| Crystal | Functional | Remark | Result |
|---|---|---|---|
| Fm-3m LiF (100)/F-43m InP (110) | r2SCAN+rVV10 | - | work of interfacial separation 0.224 J m-2; shortest interatomic distance across the interface 2.32 Å; dipole potential step across the interface -1.32 eV |
| Pm-3m LaPd3 (100)/F-43m CdSe (110), fit 2 | r2SCAN+rVV10 | this method failed a lab check: work of separation | work of interfacial separation 1.60 J m-2 |
| Fm-3m Au(100) on Cmcm BaZnOS(010) | r2SCAN+rVV10 | this method failed a lab check: work of separation | work of interfacial separation 0.876 J m-2 |
| Fm-3m VN (100)/Pnma PbBr2 (100) | r2SCAN+rVV10 | this method failed a lab check: work of separation | work of interfacial separation 0.599 J m-2 |
| P63mc AlN(11-20) on Pnna BiTaO4(010) | r2SCAN+rVV10 | - | work of interfacial separation 1.66 J m-2; shortest interatomic distance across the interface 1.87 Å; dipole potential step across the interface 2.19 eV |
| P4/mmm MnPt(110) on Cmcm ScGe2(010) | r2SCAN+rVV10 | - | work of interfacial separation 3.72 J m-2; shortest interatomic distance across the interface 2.66 Å; work function difference (film minus the substrate) -0.521 eV |
| Pm-3n Mo3Si (111)/P6_3/mmc TaS2 (0001) | r2SCAN+rVV10 | - | work of interfacial separation 2.79 J m-2; shortest interatomic distance across the interface 2.46 Å; work function difference (film minus the substrate) -1.92 eV |
| P4_2/mnm TaO2 (110)/F-43m InP (110) | r2SCAN+rVV10 | this method failed a lab check: work of separation | work of interfacial separation 0.886 J m-2 |
| Im-3m Na(110) on P63/mmc Tc(0001) | r2SCAN+rVV10 | - | work of interfacial separation 1.45 J m-2; shortest interatomic distance across the interface 2.89 Å; work function difference (film minus the substrate) -1.81 eV |
| R-3m RbNdS2 (10-14)/Fm-3m Li2Te (110) | r2SCAN+rVV10 | - | work of interfacial separation 0.541 J m-2; shortest interatomic distance across the interface 2.48 Å; dipole potential step across the interface -1.29 eV |
| P42/nmc Nb4O5(100) on Fm-3m Rh(111), fit 2 | r2SCAN+rVV10 | - | work of interfacial separation 4.26 J m-2; shortest interatomic distance across the interface 2.36 Å; work function difference (film minus the substrate) -0.960 eV |
| Pnma Sb2S3 (100)/P6_3mc GaN (11-20) | r2SCAN+rVV10 | - | work of interfacial separation 0.995 J m-2; shortest interatomic distance across the interface 2.15 Å; dipole potential step across the interface 0.258 eV |
| Fm-3m ZrB12(100) on Fm-3m YB12(100) | r2SCAN+rVV10 | - | work of interfacial separation 6.00 J m-2; shortest interatomic distance across the interface 1.78 Å; work function difference (film minus the substrate) -0.968 eV |
| P63/mmc BaAgSb(10-10) on I41/amd HfSiO4(110) | r2SCAN+rVV10 | - | work of interfacial separation 0.277 J m-2; shortest interatomic distance across the interface 2.38 Å; dipole potential step across the interface -0.0861 eV |
| P6_3/mmc Sr (10-10)/Fm-3m TaN (100), fit 2 | r2SCAN+rVV10 | - | work of interfacial separation 1.17 J m-2; shortest interatomic distance across the interface 2.55 Å; work function difference (film minus the substrate) -0.449 eV |
| Fm-3m Ca(110) on Pbcm CaNb2O4(010), fit 2 | r2SCAN+rVV10 | this method failed a lab check: work of separation | work of interfacial separation 1.55 J m-2 |